Within r²SCAN+rVV10, the reaction [C5H7O2]* + Ru(EtCp)(dmpd) → dmpd* + [C5H7O2]Ru(EtCp)* (Ru(EtCp)(dmpd) = (2,4-dimethylpentadienyl)(ethylcyclopentadienyl)ruthenium) at a full inhibitor layer of acetylacetone (enol) (bound by Hacac → C5H7O2* + ½ H2; 3.4 per nm²) on pristine TiN(100) (1.78 nm² cell) (remark: not checked against measurements; from a constrained structure, not a true saddle; its electronic state is in doubt) is found to have an activation barrier (from the adsorbed state) of 6.56 eV.
Within rev-vdW-DF2//r²SCAN+rVV10, the reaction O-H* + Sn(NMe2)4 → O-Sn(NMe2)3* + HNMe2 (first ligand exchange) on hydroxylated cubic bixbyite In2O3(111) with 3.4 bridging OH groups per nm² (1.78 nm² cell) (remark: r2SCAN+rVV10 missed its lab check on barriers; a barrierless path may exist) is found to have an activation barrier (from the adsorbed state) of 0.14 eV, a transition-state energy (relative to the separated reactants) of -1.30 eV, a reverse barrier (from the adsorbed products) of 0.59 eV and an overall barrier (largest rise from any state to a later one, desorption included) of 0.27 eV.